Ti-V-Pt compound Ti₂VPt in Ama2, orthorhombic
functional: r²SCAN
calculated band gap: 0.0 eV

Pt3Bi2Se2 in I213, Br substituting for Se, 1 in 8
functional: r²SCAN
lattice constant a: 8.628 Å
mean distance from the doped site to its 3 nearest neighbours: 2.554 Å
change in volume per atom: 0.715 %

Sr-Pd-Ag compound Sr₂PdAg in P2₁/m, monoclinic, neutral interstitial O atom (Oᵢ), 32-atom cell
functional: PBEsol
density of states within about 0.4 eV of the Fermi level: 0.431 states/eV per atom

barium strontium copper silicide (BaSrCu₂Si₂) in P3̄m1, trigonal
functional: PBEsol
bulk modulus: 59 GPa

rubidium iron oxide (Rb₃FeO₃) in C2/m, monoclinic, substitutional Cd on the Fe site (CdFe), 1 in 4
functional: PBEsol
substitution energy: 1.4 eV

Zr₆CO₂(101̄0) surface in P3̄1m, trigonal, 14.6 Å film
functional: r²SCAN+rVV10
density of states within about 0.2 eV of the Fermi level: 0.745 states/eV per atom

zirconium germanide (Zr₅Ge₃) in Fmmm, orthorhombic, neutral vacant Zr site (VZr) (site 1 of 3), 32-atom cell
functional: r²SCAN
mean outward shift of the defect site's first shell of neighbours: -0.025 Å
largest shift of a host atom: 0.166 Å

strontium silver aluminum silicide (SrAgAl₂Si) in Imm2, orthorhombic, (100) slab, 8.4 Å film
functional: r²SCAN
surface energy: 1.0 J/m²

Ag4Zn2Al in Cmmm, neutral Ag vacancy (10-fold site), 28-atom cell
functional: SCAN+rVV10
remark: doubtful
density of states within about 0.4 eV of the Fermi level: 0.286 states/eV per atom

hafnium titanium gallium antimonide (Hf₃Ti₇Ga₃Sb₃) in P6̄2m, hexagonal, substitutional In on the Sb site (InSb), 1 in 6
functional: PBEsol
density of states within about 0.4 eV of the Fermi level: 0.766 states/eV per atom

zirconium titanium nitride (Zr₂TiN) in Immm, orthorhombic
functional: r²SCAN
density of states within about 0.2 eV of the Fermi level: 0.651 states/eV per atom
mean Fermi velocity: 3.143 10⁵ m/s

K3ScH6 in C2/m
functional: LDA
remark: doubtful: it includes the strain energy of another functional's geometry
energy of formation: -0.5 eV per atom

Cd₄SSe₂Te in Amm2, orthorhombic, neutral Te-on-S antisite defect (TeS), 32-atom cell, from the pure elements
functional: PBEsol
defect formation energy: 0.4 eV

strontium osmium oxide (SrOs₂O₆) in P3̄1m, trigonal, (101̄1) slab, 3.4 Å film
functional: r²SCAN
mean distance to the nearest neighbour: 1.888 Å
distance between the film's outermost nuclei: 2.097 Å
shortest distance between two atoms: 1.768 Å

zirconium platinum silicide (ZrPt₇Si₂) in I4/mmm, tetragonal, (100) slab, 6.0 Å film
functional: r²SCAN+rVV10
remark: doubtful: it includes the strain energy of another functional's geometry
surface energy: 2.4 J/m²

half-Heusler TiPtGe in F-43m, Te substituting for Ge, 25% Te
functional: r²SCAN
remark: doubtful
calculated widest gap near the Fermi level: 0.355 eV